Calculated properties

| Crystal | Symmetry | Theory | Result |
|---|---|---|---|
| LaMgAu₂Zn intermetallic | I4̄m2 | r²SCAN | formation energy -0.68 eV per atom |
| NaRhF4 | P21/c | r²SCAN | formation energy -2.24 eV per atom |
| Ir2ZrIn | Pmmm | r²SCAN | volume 17.2 Å³ per atom |
| La₃Y₂In₃ intermetallic | Immm | r²SCAN | interband ε2 (0.5 eV) 33; interband ε2 (0.75 eV) 34; interband ε2 (1 eV) 34; interband ε2 (1.25 eV) 33; interband ε2 (1.5 eV) 29; interband ε2 (2 eV) 23 |
| C₇H₄N₂O₂Se | P2₁ | r2SCAN + spin-orbit coupling | valence spin splitting 0.00 meV; conduction spin splitting 0.00 meV |
| CoSbO₂Br | P2₁/m | r2SCAN+U+rVV10 | energy above hull 47 meV/atom; density 5.79 g/cm³; formation energy with spin-orbit coupling -1.168 eV/atom |
| rubidium sodium hafnium fluoride (RbNaHfF₆) | P3̄1c | r²SCAN | nearest neighbours (Hf–F) 2.01 Å; nearest neighbours (Na–F) 2.29 Å; nearest neighbours (Rb–F) 2.84 Å |
| SrMoON2 | Pmc21 | r²SCAN | quadrupole coupling size (Mo) 9.03 MHz; highest NQR line (Mo) 2.65 MHz; field gradient Vzz (O) 2.76 ×10²¹ V/m²; field gradient's asymmetry (O) 0.74; quadrupole coupling size (O) 1.71 MHz; highest NQR line (O) 0.473 MHz |
| thallium bismuth nickel chloride (TlBiNiCl₆) | P312 | r2SCAN+U+rVV10 | nearest neighbours (Ni–Cl) 2.43 Å; nearest neighbours (Bi–Cl) 2.72 Å; nearest neighbours (Tl–Cl) 3.14 Å |
| silver trifluoride | Pnma | r²SCAN | energy above hull 0.0 meV/atom; density 4.41 g/cm³ |
| cesium vanadium chloride (Cs₃V₂Cl₉) | P6₃/mmc | r2SCAN+U+rVV10 shifted to the HSE06 gap | onset of direct absorption at 1 per μm 2.90 eV; theoretical onset above band gap 0.13 eV; onset of direct absorption at 10 per μm 4.26 eV; direct absorption at 589 nm 0.00 per μm; efficiency of an ideal solar cell 0.5 μm thick by direct absorption 2.5 % |
| thallium neptunium vanadium bromide (TlNpVBr₆) | P3̄1c | r2SCAN+U+rVV10 shifted to the HSE06 gap | refractive index at long wavelengths 1.87; electronic permittivity 3.49; refractive index at 589 nm 1.91; birefringence at long wavelengths 0.039; birefringence at 589 nm 0.045; Abbe number 30 |
| C13H9BF2N2O | Cc | r2SCAN+rVV10 | energy above hull 270 meV/atom; cohesive energy 5.40 eV/atom; density 1.58 g/cm³ |
| lanthanum uranium selenide (LaUSe₄) | C2/m | r2SCAN+rVV10 | volume 31.2 Å³ per atom |
| Cs3Cr2Cl9 | P63/mmc | r2SCAN+U+rVV10 | energy above hull 0.0 meV/atom; density 3.47 g/cm³ |
| Ba₂MgSbO₆ | Fm3̄m | HSE06 | theoretical band gap 0.00 eV |
| AgHf₂(PO₄)₃ | R3̄c | r²SCAN | elastic constant (C11) 206 GPa; elastic constant (C12) 101 GPa; elastic constant (C13) 90.3 GPa; elastic constant (C33) 159 GPa; elastic constant (C44) 54.1 GPa; elastic constant (C14) -12.4 GPa |
| bismuth platinum aluminum oxide (BiPtAlO₆) | P3̄1c | r²SCAN | formation energy -1.47 eV per atom |
| lithium uranium titanium sulfide (Li₄U₃TiS₈) | R3̄m | r²SCAN | states at Fermi level with spin-orbit coupling 0.23 per eV per atom |
| Si₂BP | I4̄2d | r²SCAN | field gradient Vzz (P) -0.49 ×10²¹ V/m²; field gradient's asymmetry (P) 0.00 |
| Zr₃Cu₂Al₄ intermetallic | C2/m | r²SCAN | nearest neighbours (Cu–Al) 2.41 Å; nearest neighbours (Zr–Al) 2.91 Å |
| Mg₄NiIrIn₂ intermetallic | P6̄m2 | r²SCAN | interband ε2 (3 eV) 11; interband ε2 (5 eV) 5.8 |
| calcium platinum silicide (CaPtSi₂) | Cmcm | r²SCAN | electrons per atom (filled shells, Pt 5d) 9.0; band centre from the Fermi level (filled shells, Pt 5d) -4.63 eV; electrons per atom (filled shells, Si 3p) 3.1; band centre from the Fermi level (filled shells, Si 3p) -3.75 eV |
| Cs₂CeS₂Br₂ | I4/mmm | r2SCAN+rVV10 | nearest neighbours (Ce–S) 2.66 Å; nearest neighbours (Ce–Br) 2.93 Å; nearest neighbours (Cs–Br) 3.63 Å |
| Sr₃Ag₂Fe₂O₅S₂ | I4/mmm | r2SCAN shifted to the HSE06 gap | refractive index at 589 nm (across c) 2.64; refractive index at 589 nm (along c) 2.63 |
| CoPd₆Au intermetallic | P4/mmm | r2SCAN + spin-orbit coupling | orbital moments (spins along c, Co) 0.093 μB; orbital moments (spins along a, Co) 0.083 μB |
| BaYMg₆ intermetallic | P6̄m2 | r²SCAN | permittivity at 633 nm (ε1) -15; permittivity at 633 nm (ε2) 14 |
| strontium lanthanum yttrium telluride (SrLa₄Y₃Te₈) | R3̄m | r2SCAN+rVV10 | states at the Fermi level 0.59 per eV per atom |
| nickel iron tin oxide (Ni₂FeSnO₆) | R3 | r2SCAN+U | volume 10.3 Å³ per atom |
| chromium titanium oxide (Cr₂TiO₅) | Cmcm | r2SCAN+U | quadrupole coupling size (Ti) 18.8 MHz; highest NQR line (Ti) 3.89 MHz |
| C₂₄H₃₄O₂S₂ | P1̄ | r2SCAN+rVV10 shifted to the HSE06 gap | refractive index at 589 nm (at 47° from a) 1.59; refractive index at 589 nm (at 40° from c) 1.82; refractive index at 589 nm (at 33° from b) 1.94 |
| Mg₆RhSn₂ intermetallic | P6̄2m | r²SCAN | unscreened plasma energy of free electrons 4.69 eV; least unscreened plasma energy over polarisations 3.95 eV; lowest plasmon 12.23 eV; plasmonic quality −ε1/ε2 at 633 nm 0.04; sunlight absorbed by an opaque piece 37 %; daylight through a 10 nm film 16 % |